First-principles data

At the DFT-PBEsol level, rhombohedral ordered AgTa₀.₅Nb₀.₅O₃ [R3] (external pressure of 6 GPa) shows a hole mass (harmonic mean over directions) of 1.693 m_e.

At the DFT (r2SCAN) level, hexagonal ordered Ge₀.₇₅Sn₀.₂₅ [P6₃mc] shows a density of 5.410 g/cm³, a mean distance to the nearest neighbour of 2.506 Å, a lattice constant a of 4.173 Å, a lattice constant c of 13.70 Å and a mean distance from the Sn site to its 4 nearest neighbours of 2.613 Å.

According to PBEsol+D3(BJ), rhombohedral LuAl₃O₆ [R3] (remark: without LO-TO splitting) has a highest zone-center phonon frequency of 755 cm⁻¹.

At the DFT-PBE level, Li2ZrMoO6 [R3] (+4.5% shear strain between [11-20] and [0001]) shows an energy relative to the unstrained cell of 3.604 meV/atom and a shear stress of 2.376 GPa.

When GeTe (amorphous) is measured, the optical gap is 0.52 eV (298 K, photon energy where absorption coefficient is 100 cm-1). According to DFT-PBE, GeTe [F-43m] (remark: doubtful: so small a gap may close between the k-points) has a calculated band gap of 0.05 eV.

According to AM05, tetragonal Ba₂PTaO₆ [P4/mmm] has a density of states within about 0.2 eV of the Fermi level of 0.046 states/eV per atom.

According to EAM (force field), rhombohedral Ti₃TaCo₈ [R3m] has an elastic constant C44 of 63.00 GPa, a Poisson's ratio (Hill average) of 0.321, a longitudinal speed of sound in a polycrystal of 5.567 km/s, a transverse speed of sound in a polycrystal of 2.858 km/s and an elastic Debye temperature of 404.7 K.

According to PBE0@PBE, orthorhombic ZnSnO₂ [Pmm2] has a calculated smallest direct gap of 2.698 eV.

As measured, SnSe2 (CdI2 type, P-3m1) has a smallest direct gap of 1.97 eV (single crystal, 77 K, allowed direct transitions, optical absorption edge). According to GW (G0W0 from PBE), tetragonal SnSe₂ [I4̄2d] has a calculated smallest direct gap of 1.872 eV.

According to DFT-PBEsol, hexagonal Ta₃Ru₃Ge₂Si [P6̄] has a density of states at the Fermi level of 0.714 states/eV per atom.

According to PET-OMat-S (machine-learned potential), TiSi [Cmmm] (+0.5% uniaxial strain along [001]) has a volume of 14.6 Å³ per atom.

At the MACE-MPA-0 (machine-learned potential) level, orthorhombic Ta₂S₅ [Pmm2] shows a lowest optical phonon at the zone centre (negative if imaginary) of -79.84 cm⁻¹.

At the EAM (force field) level, monoclinic ordered W₀.₄Mo₀.₆ [C2/m] (under uniaxial strain of -0.75% in the [100] direction) shows a volume of 15.8 Å³ per atom.

At the DFT-PBEsol level, MgZnO2 [P3m1] (+2% uniaxial strain along [0001]) shows a volume of 11.9 Å³ per atom.

According to PBE+D3(BJ), trigonal ordered InTe₀.₂₅Se₀.₅S₀.₂₅ [P3m1] (under uniaxial strain of -2.4% in the [11̄00] direction) (remark: doubtful: the gap is so narrow that the bands may be crossed or inverted) has a calculated smallest direct gap of 0.096 eV.

At the DFT-PBEsol level, rhombohedral ordered K₀.₅Li₀.₅NbO₃ [R3] shows a density of 4.405 g/cm³, a mean distance to the nearest neighbour of 1.979 Å, a lattice constant a of 5.539 Å, a lattice constant c of 13.95 Å and a mean distance from the K site to its 6 nearest neighbours of 2.682 Å.

At the GW (G0W0 from PBE) level, tetragonal ordered Hf₀.₅Zr₀.₅O₂ [P4̄m2] shows a calculated smallest direct gap of 6.041 eV.

In the lab, ZnTe (F-43m) shows a band gap of 2.28 eV (zincblende, 300 K). According to PBE0@PBE, sphalerite ZnTe has a calculated smallest direct gap of 2.636 eV.

Measurements on unstrained SiO2 (α-quartz, P3121) find a band gap of 8.9 eV. According to HSE06@PBE, orthorhombic SiO₂ [Pna2₁] (under uniaxial strain of -0.8% in the [001] direction) has a calculated band gap of 7.55 eV.

At the MACE-MPA-0 (machine-learned potential) level, rhombohedral LiFe₆Ge₃Si [R3m] (under uniaxial strain of -1.2% in the [0001] direction) shows a volume of 12.6 Å³ per atom.

According to DFT-PBEsol, orthorhombic ordered Ga₀.₅Al₀.₂₅In₀.₂₅As₀.₇₅Sb₀.₂₅ [Pmm2] (ε_biax = -3% in the (010) plane) has a volume of 24.4 Å³ per atom.

At the DFT-PBEsol level, BaSbCl [Cc] (+0.5% uniaxial strain along [010]) shows an energy relative to the unstrained cell of 0.006 meV/atom and a uniaxial stress, positive in tension of -0.021 GPa.

At the PET-OMAD-S (machine-learned potential) level, Zn4C3 [R-3m] shows a shear modulus (Hill average) of 22.29 GPa, a Young's modulus (Hill average) of 63.26 GPa, an elastic constant C11 of 187.3 GPa, an elastic constant C12 of 114.2 GPa, an elastic constant C13 of 102.4 GPa and an elastic constant C33 of 164.8 GPa.

According to DFT-PBE, rhombohedral ordered CdS₀.₇₅Se₀.₂₅ [R3m] ((0001)-plane biaxial strain: +2%, cell clamped out of plane) has a mean distance to the nearest neighbour of 2.607 Å, a shortest distance from S to its first shell of neighbours of 2.589 Å and a longest distance from S to its first shell of neighbours of 2.623 Å.